Computed values

Crystal	Case	Functional	Remark	Result
Sc-site Al at the [001] symmetric tilt Σ5 (310) boundary in the L1₂ intermetallic Al3Sc	Sc site at 3.7 Å from the GB plane, 1 antisite/1.06 nm²	r2SCAN	not checked against measurements	segregation energy relative to a substitutional site in bulk Al3Sc (negative = favorable segregation) -0.32 eV
S on the Sc site at the coincidence interface between Al3Sc(111) and Ti-terminated TiN(111)	one impurity atom per 0.87 nm², near-coincidence match of 1:4 surface cells, in-plane rotation 0°, misfit accommodated by straining TiN -3.4% and -3.4%	PBEsol	not checked against measurements; an idealized interface, with no sites tried inside the TiN	min E_seg vs. substitutional solute in bulk Al3Sc (E_seg < 0: segregation favored) -2.31 eV
Al substituting for Sc at the coincidence interface of Al3Sc(111) with N-terminated WC-type TaN(0001)	substituting on the most open Sc site, one antisite atom per 0.87 nm², matched at 1:4 surface cells, rotated by 0°, TaN strained by -1.6% and -1.6%	r2SCAN	not checked against measurements; an idealized interface, with no sites tried inside the TaN	segregation energy relative to a substitutional site in bulk Al3Sc (negative = favorable segregation) -0.34 eV